Calculated properties

When BiC2LiZr4 [P-6m2, no. 187] is calculated with DFT-PBEsol, the reflectance at 589 nm is 46.70 %, the refractive index at 589 nm is 2.360, the extinction coefficient at 589 nm is 2.534, the refractive index at 193 nm is 1.678 and the extinction coefficient at 193 nm is 2.057.
We ran DFT-PBEsol on Bi2PTa6 [P-62m, no. 189] and found that its reflectance at 589 nm is 63.20 %, its refractive index at 589 nm is 3.232, its extinction coefficient at 589 nm is 4.150, its refractive index at 193 nm is 1.839 and its extinction coefficient at 193 nm is 2.454.
We ran OFR2 on cubic perovskite barium bismuth oxide (P = 2 GPa) and found that its reflectance at 589 nm is 4.681 %, its refractive index at 589 nm is 1.537, its extinction coefficient at 589 nm is 0.118, its refractive index at 193 nm is 2.325 and its extinction coefficient at 193 nm is 1.183.
When Ti3Nb3Pt2 [R32] is calculated with revTPSS, the reflectance at 589 nm is 70.91 %, the refractive index at 589 nm is 3.033, the extinction coefficient at 589 nm is 5.044, the refractive index at 193 nm is 1.187 and the extinction coefficient at 193 nm is 2.584.